Simulation summary

According to MACE-MPA-0 (machine-learned potential), Zn3HgMgS5 [R3m] has a formation energy from the elements of -0.8 eV atom⁻¹.
According to PBEsol, ordered Sn0.5Ge0.5Pb2 [P3m1] has a c33 of 59.22 GPa, a c44 of 10.53 GPa, a ν_H of 0.348, a longitudinal wave speed c_L in a polycrystal of 2.568 km s⁻¹, a polycrystalline shear wave velocity of 1.239 km s⁻¹ and a Debye temperature Θ_D from the average sound velocity of 124.6 K.
At the PBEsol level, Zr4Rh4Bi3Sb [P-43m] shows a formation energy from the elements of -0.8 eV atom⁻¹.
According to LDA, RuRh3 [Pmmm] (remark: without LO-TO splitting) has a highest-frequency Γ mode without LO–TO splitting of 238 cm^-1.